According to HSE06 ΔSCF on r2SCAN+rVV10 geometries, a surface Zr atom (bonded to 6 O, and to N of the adsorbate; 1.0 Å below the adsorbate-free surface's top heavy atom) beside the adsorbed product of the step O-H* + Ta(NtBu)(NEt2)3 → O-Ta(NtBu)(NEt2)2* + HNEt2 on hydroxylated monoclinic ZrO₂ (001) facet with 7.5 μ-OH groups per nm² (0.93 nm⁻² coverage) (remark: its lab check passed, but had no case like this; its calibration, in a metal, may not carry over; the product may have lower forms; less sure for a transition metal in a compound) has a Zr 3d5/2 binding energy (referenced to the vacuum level of the adsorbate-free surface, calibrated to one measured line) of 186.56 eV.